Calculated properties

Formula	Case	Functional	Remark	Desorption rate constant at 200 °C, log10(k/s⁻¹)	Desorption rate constant at 300 °C, log10(k/s⁻¹)	Desorption rate constant at 400 °C, log10(k/s⁻¹)
Co(Me-amd)2 adsorbed on Co/Si-terminated CoSi(100)	Me-amd: N,N'-dimethylacetamidinate	detailed balance with unit sticking on rev-vdW-DF2	this method missed its lab check on binding energies	-27.0	-18.2	-12.0
CH3* on Cu(111)	-	detailed balance with unit sticking on RPBE//rev-vdW-DF2	the same calculation in rev-vdW-DF2 missed its lab check on binding energies	5.9	7.7	8.9
SiCl3N(CH3)2 adsorbed on Si-terminated TiSi(210) (axes b < c < a)	-	detailed balance with unit sticking on rev-vdW-DF2	this method missed its lab check on binding energies	8.7	10.1	11.1
surface-bound CH2CCH2 on IrSi (011) in the b < a < c axis setting, Si-terminated	-	detailed balance with unit sticking on RPBE//rev-vdW-DF2	the same calculation in rev-vdW-DF2 missed its lab check on binding energies	9.3	10.8	11.9
SiF4 on Si-terminated CoSi2(111)	-	detailed balance with unit sticking on r2SCAN+rVV10//rev-vdW-DF2	the same calculation in rev-vdW-DF2 missed its lab check on binding energies	12.7	13.0	13.1
CH3CHCH2 adsorbed on Al3Sc(111) exposing both Al and Sc atoms	-	detailed balance with unit sticking on rev-vdW-DF2	this method missed its lab check on binding energies	8.8	10.3	11.3
H2O adsorbate on the mixed molybdenum/nitrogen termination of beta-Mo2N(001)	-	detailed balance with unit sticking on optB88-vdW//rev-vdW-DF2	the same calculation in rev-vdW-DF2 missed its lab check on binding energies	7.1	8.4	9.4
Rh(CH2CHCH2)3 adsorbed on Rh(111)	-	detailed balance with unit sticking on optB88-vdW//rev-vdW-DF2	the same calculation in rev-vdW-DF2 missed its lab check on binding energies	3.5	5.9	7.5
SiH3Br* on Mo(111)	-	detailed balance with unit sticking on rev-vdW-DF2	this method missed its lab check on binding energies	-6.2	-2.3	0.3
Al(acac)(N(CH3)2)2 on the mixed Al/Ir termination of IrAl(110)	acac: acetylacetonate	detailed balance with unit sticking on r2SCAN+rVV10//rev-vdW-DF2	the same calculation in rev-vdW-DF2 missed its lab check on binding energies	-9.7	-4.0	0.0
CH3Br adspecies on the Si termination of C54 TiSi2(111)	-	detailed balance with unit sticking on r2SCAN+rVV10//rev-vdW-DF2	the same calculation in rev-vdW-DF2 missed its lab check on binding energies	11.2	11.8	12.2
TiBr3 adsorbed on Al-terminated Al3Ti(110)	-	detailed balance with unit sticking on RPBE//rev-vdW-DF2	the same calculation in rev-vdW-DF2 missed its lab check on binding energies; the program warned about an electronic state	1.4	4.2	6.1